DFT results

We ran DFT (r2SCAN) on Y3Au8Al3 (C2/m, #12) and found that its states at the Fermi level per eV per atom of its element (Y 4d) is 0.74, its states at the Fermi level per eV per atom of its element (Au 5d) is 0.081 and its states at the Fermi level per eV per atom of its element (Al 3p) is 0.44. We ran DFT (r2SCAN) on Pd5CuSb (P4/mmm) and found that its states at the Fermi level per eV per atom of its element (Pd 4d) is 0.40, its states at the Fermi level per eV per atom of its element (Cu 3d) is 0.36, its states at the Fermi level per eV per atom of its element (Sb 5s) is 0.096 and its states at the Fermi level per eV per atom of its element (Sb 5p) is 0.50. When Ba4IrAg2 (C2/m, #12) is calculated with DFT (r2SCAN), the states at the Fermi level per eV per atom of its element (Ba 5d) is 0.50, the states at the Fermi level per eV per atom of its element (Ir 5d) is 0.14 and the states at the Fermi level per eV per atom of its element (Ag 4d) is 0.019. We ran DFT (r2SCAN) on Cr2FeB2 (Immm, #71) and found that its states at the Fermi level per eV per atom of its element (Cr 3d) is 0.62, its states at the Fermi level per eV per atom of its element (Fe 3d) is 0.61 and its states at the Fermi level per eV per atom of its element (B 2p) is 0.067. We ran DFT (r2SCAN) on Fe4Pd5Pt2 (C2/m, #12) and found that its states at the Fermi level per eV per atom of its element (Fe 3d) is 0.72, its states at the Fermi level per eV per atom of its element (Pd 4d) is 0.33 and its states at the Fermi level per eV per atom of its element (Pt 5d) is 0.31. We ran DFT (r2SCAN) on Mn2Fe2IrPtAl2 (P-4m2, #115) and found that its states at the Fermi level per eV per atom of its element (Mn 3d) is 0.30, its states at the Fermi level per eV per atom of its element (Fe 3d) is 0.68, its states at the Fermi level per eV per atom of its element (Ir 5d) is 0.39, its states at the Fermi level per eV per atom of its element (Pt 5d) is 0.20 and its states at the Fermi level per eV per atom of its element (Al 3p) is 0.19. We ran DFT (r2SCAN) on CuAu5Ga4 (C2/m, #12) and found that its states at the Fermi level per eV per atom of its element (Cu 3d) is 0.092, its states at the Fermi level per eV per atom of its element (Au 5d) is 0.086, its states at the Fermi level per eV per atom of its element (Ga 4s) is 0.10 and its states at the Fermi level per eV per atom of its element (Ga 4p) is 0.38. We ran DFT (r2SCAN) on Chevrel-phase KMo6S8 and found that its states at the Fermi level per eV per atom of its element (Mo 4d) is 0.87 and its states at the Fermi level per eV per atom of its element (S 3p) is 0.29. We ran DFT (r2SCAN) on Ag2AuZn2 (C2/m, #12) and found that its states at the Fermi level per eV per atom of its element (Ag 4d) is 0.036, its states at the Fermi level per eV per atom of its element (Au 5d) is 0.054 and its states at the Fermi level per eV per atom of its element (Zn 3d) is 0.005. When NiRu3Sb8 (P2/m, #10) is calculated with DFT (r2SCAN), the states at the Fermi level per eV per atom of its element (Ni 3d) is 0.30, the states at the Fermi level per eV per atom of its element (Ru 4d) is 0.53, the states at the Fermi level per eV per atom of its element (Sb 5s) is 0.025 and the states at the Fermi level per eV per atom of its element (Sb 5p) is 0.13. When CrAl3 (Pm-3m, #221) is calculated with DFT (r2SCAN), the states at the Fermi level per eV per atom of its element (Cr 3d) is 0.49 and the states at the Fermi level per eV per atom of its element (Al 3p) is 0.16. When CuZn6Ga (P4/mmm, #123) is calculated with DFT (r2SCAN), the states at the Fermi level per eV per atom of its element (Cu 3d) is 0.096, the states at the Fermi level per eV per atom of its element (Zn 3d) is 0.010, the states at the Fermi level per eV per atom of its element (Ga 4s) is 0.074 and the states at the Fermi level per eV per atom of its element (Ga 4p) is 0.35. When La2Ir3Al9 (Cmcm, #63) is calculated with DFT (r2SCAN), the states at the Fermi level per eV per atom of its element (La 5d) is 0.66, the states at the Fermi level per eV per atom of its element (La 4f) is 0.069, the states at the Fermi level per eV per atom of its element (Ir 5d) is 0.30 and the states at the Fermi level per eV per atom of its element (Al 3p) is 0.24. When BaLaGa4 (Immm) is calculated with DFT (r2SCAN), the states at the Fermi level per eV per atom of its element (Ba 5d) is 0.56, the states at the Fermi level per eV per atom of its element (La 5d) is 0.75, the states at the Fermi level per eV per atom of its element (La 4f) is 0.069, the states at the Fermi level per eV per atom of its element (Ga 4s) is 0.010 and the states at the Fermi level per eV per atom of its element (Ga 4p) is 0.39. When ZrWRh6 (P4/mmm, #123) is calculated with DFT (r2SCAN), the states at the Fermi level per eV per atom of its element (Zr 4d) is 0.19, the states at the Fermi level per eV per atom of its element (W 5d) is 0.33 and the states at the Fermi level per eV per atom of its element (Rh 4d) is 0.55. We ran DFT (r2SCAN) on Cs7O (P-6m2, #187) and found that its states at the Fermi level per eV per atom of its element (O 2p) is 0.054. When ScZr5 (Amm2, #38) is calculated with DFT (r2SCAN), the states at the Fermi level per eV per atom of its element (Sc 3d) is 0.49 and the states at the Fermi level per eV per atom of its element (Zr 4d) is 0.64. When Co2HfIn (Fm-3m) is calculated with DFT (r2SCAN), the states at the Fermi level per eV per atom of its element (Co 3d) is 0.27, the states at the Fermi level per eV per atom of its element (Hf 5d) is 0.25, the states at the Fermi level per eV per atom of its element (In 5s) is 0.008 and the states at the Fermi level per eV per atom of its element (In 5p) is 0.15. We ran DFT (r2SCAN) on La2Ag3InAl4 (P-4m2, #115) and found that its states at the Fermi level per eV per atom of its element (La 5d) is 0.79, its states at the Fermi level per eV per atom of its element (La 4f) is 0.073, its states at the Fermi level per eV per atom of its element (Ag 4d) is 0.061, its states at the Fermi level per eV per atom of its element (In 5s) is 0.022, its states at the Fermi level per eV per atom of its element (In 5p) is 0.20 and its states at the Fermi level per eV per atom of its element (Al 3p) is 0.32. We ran DFT (r2SCAN) on Th2OsPt3Si4 (P-4m2, #115) and found that its states at the Fermi level per eV per atom of its element (Th 6d) is 0.42, its states at the Fermi level per eV per atom of its element (Th 5f) is 0.23, its states at the Fermi level per eV per atom of its element (Os 5d) is 0.27, its states at the Fermi level per eV per atom of its element (Pt 5d) is 0.096 and its states at the Fermi level per eV per atom of its element (Si 3p) is 0.18. We ran DFT (r2SCAN) on Sc4AsSe2 (Cmcm) and found that its states at the Fermi level per eV per atom of its element (Sc 3d) is 0.99, its states at the Fermi level per eV per atom of its element (As 4s) is 0.007, its states at the Fermi level per eV per atom of its element (As 4p) is 0.033 and its states at the Fermi level per eV per atom of its element (Se 4p) is 0.067. When Sr2Pt6GeSi (C2/m, #12) is calculated with DFT (r2SCAN), the states at the Fermi level per eV per atom of its element (Sr 4d) is 0.13, the states at the Fermi level per eV per atom of its element (Pt 5d) is 0.19, the states at the Fermi level per eV per atom of its element (Ge 4s) is 0.024, the states at the Fermi level per eV per atom of its element (Ge 4p) is 0.31 and the states at the Fermi level per eV per atom of its element (Si 3p) is 0.24. We ran r2SCAN+rVV10 on InSnSb (Cm, #8) and found that its states at the Fermi level per eV per atom of its element (In 5s) is 0.094, its states at the Fermi level per eV per atom of its element (In 5p) is 0.25, its states at the Fermi level per eV per atom of its element (Sn 5s) is 0.061, its states at the Fermi level per eV per atom of its element (Sn 5p) is 0.33, its states at the Fermi level per eV per atom of its element (Sb 5s) is 0.047 and its states at the Fermi level per eV per atom of its element (Sb 5p) is 0.32. We ran DFT (r2SCAN) on Sc3ZrZn4 (P4/mmm, #123) and found that its states at the Fermi level per eV per atom of its element (Sc 3d) is 1.14, its states at the Fermi level per eV per atom of its element (Zr 4d) is 1.13 and its states at the Fermi level per eV per atom of its element (Zn 3d) is 0.018.